Calculated properties

DFT-PBE gives a (100)-cut slab of intermetallic NbMo₅ (thickness ≈ 8 Å, indexed as {111} in the underlying cubic cell) an electronic DOS in a window of about ±0.2 eV centered on the Fermi energy of 0.860 states/eV per atom.

DFT (LDA) gives the (0001) face of omega-Hf (film 10.1 angstroms in thickness) an electronic DOS in a window of about ±0.2 eV centered on the Fermi energy of 0.826 states/eV per atom.